Simulation summary

| Formula | Space group | System | Functional | Remark | Result |
|---|---|---|---|---|---|
| SnO | - | sheet | PBEsol | doubtful | directionally averaged hole effective mass (harmonic mean) 4.702 mₑ |
| cubic SrZrO3 | - | +3% biaxial strain in the (111) plane | TPSS | - | directionally averaged hole effective mass (harmonic mean) 1.329 mₑ |
| GeBr4 | #215 | - | rev-vdW-DF2 | doubtful | directionally averaged hole effective mass (harmonic mean) 2.533 mₑ |
| HfWO5 | Pmn21 | -1% uniaxial strain along [001] | r2SCAN | doubtful | directionally averaged hole effective mass (harmonic mean) 1.777 mₑ |
| CsPbIF2 | #123 | - | r2SCAN | - | directionally averaged hole effective mass (harmonic mean) 0.280 mₑ |
| Ge2HfN4 | #11 | - | PBEsol | doubtful | directionally averaged hole effective mass (harmonic mean) 1.454 mₑ |
| Ba2TiMnO6 | #225 | - | PBEsol+U | not the ground state; doubtful | directionally averaged hole effective mass (harmonic mean) 1.052 mₑ |
| low quartz (SiO2) | - | at 6 GPa | PBE | doubtful | directionally averaged hole effective mass (harmonic mean) 3.283 mₑ |
| Zr2SnSiO8 | Pmmm | - | r2SCAN | - | directionally averaged hole effective mass (harmonic mean) 2.320 mₑ |
| Mo2SSe2Te | #156 | -0.75% biaxial strain in the (0001) plane | rSCAN | - | directionally averaged hole effective mass (harmonic mean) 1.046 mₑ |
| WMoSe2Te2 | #8 | +2.4% uniaxial strain along [010] | GLLB-SC | - | directionally averaged hole effective mass (harmonic mean) 1.370 mₑ |
| LaCo3B4O12 | #155 | +3% biaxial strain in the (0001) plane | PBEsol | - | directionally averaged hole effective mass (harmonic mean) 2.110 mₑ; strain energy 20.64 meV/atom; mean in-plane stress (negative in compression) 12.05 GPa |
| CdZnTe2 | #160 | - | PBE | - | directionally averaged hole effective mass (harmonic mean) 0.154 mₑ |
| GaBN2 | #160 | - | WC | - | directionally averaged hole effective mass (harmonic mean) 0.559 mₑ |
| MgZnSn2O6 | #146 | -1.5% biaxial strain in the (0001) plane | PBE | - | directionally averaged hole effective mass (harmonic mean) 2.025 mₑ |
| GaAl2BN4 | #156 | - | LDA | - | directionally averaged hole effective mass (harmonic mean) 0.758 mₑ |
| InGaAlN3 | #8 | - | PBE | - | directionally averaged hole effective mass (harmonic mean) 0.458 mₑ |
| W3MoS4Se4 | #8 | +0.8% biaxial strain in the (100) plane | PBE+D3(BJ) | - | directionally averaged hole effective mass (harmonic mean) 0.742 mₑ; strain energy 1.787 meV/atom; mean in-plane stress (negative in compression) 2.012 GPa |
| Al2SeS | #160 | - | PBE+D3(BJ) | - | directionally averaged hole effective mass (harmonic mean) 0.506 mₑ; VRH shear modulus G 19.53 GPa; Hill Young's modulus EH 48.82 GPa; C11 102.7 GPa; C12 27.00 GPa |
| WMo3O12 | - | two-dimensional structure | LDA | - | directionally averaged hole effective mass (harmonic mean) 1.172 mₑ |
| 2H-CuInO2 | P63/mmc | +3% uniaxial strain along [0001] | mBJ | doubtful | directionally averaged hole effective mass (harmonic mean) 3.823 mₑ |
| TaNbN2 | #44 | - | PBE | - | directionally averaged hole effective mass (harmonic mean) 0.178 mₑ; VRH shear modulus G 242.4 GPa; Hill Young's modulus EH 582.3 GPa; Poisson's ratio νH in the Hill approximation 0.201; longitudinal acoustic velocity (polycrystalline average) 7.522 km s⁻¹ |
| TaNO | C2/m | +1.6% biaxial strain in the (001) plane | r2SCAN | doubtful | directionally averaged hole effective mass (harmonic mean) 1.308 mₑ; strain energy 10.10 meV/atom |
| W3MoSe8 | #187 | +2% uniaxial strain along [11-20] | GFN1-xTB (tight binding) | - | directionally averaged hole effective mass (harmonic mean) 0.748 mₑ; strain energy 3.642 meV/atom; tension-positive uniaxial stress 2.986 GPa |
| MgAg2SiSe4 | #82 | on the lattice of MgAg2SiS4 | MS2 | doubtful | directionally averaged hole effective mass (harmonic mean) 0.647 mₑ |
| w-BN | P63mc | -1.6% biaxial strain in the (11-20) plane | PBEsol | - | directionally averaged hole effective mass (harmonic mean) 0.690 mₑ; strain energy 10.41 meV/atom; mean in-plane stress (negative in compression) -17.68 GPa |
| ScGa2AlN4 | #6 | +2% uniaxial strain along [010], other dimensions held | PBE | doubtful | directionally averaged hole effective mass (harmonic mean) 3.008 mₑ |
| t-HfO2 | - | - | AM05 | doubtful | directionally averaged hole effective mass (harmonic mean) 1.255 mₑ |
| Mg4TiN4 | #215 | - | PBEsol | - | directionally averaged hole effective mass (harmonic mean) 1.202 mₑ; VRH shear modulus G 79.30 GPa; Hill Young's modulus EH 198.7 GPa; C11 251.0 GPa; C12 75.63 GPa |
| ZnPb3O4 | #99 | +1% uniaxial strain along [100], other dimensions held | revPBE+D3(BJ) | - | directionally averaged hole effective mass (harmonic mean) 2.825 mₑ; strain energy 0.476 meV/atom; tension-positive uniaxial stress 0.874 GPa |
| CsRbMg2Br6 | #187 | - | LDA | - | directionally averaged hole effective mass (harmonic mean) 1.033 mₑ |
| Sr2HfTiO6 | #38 | -2.4% biaxial strain in the (010) plane, other dimensions held | PBE | - | directionally averaged hole effective mass (harmonic mean) 1.195 mₑ |